Simulation summary

Pb$_2$Te$_3$(10$\bar{1}$) surface in No. 15 by r²SCAN+rVV10 → γ$_{surf}$ 0.31 J/m²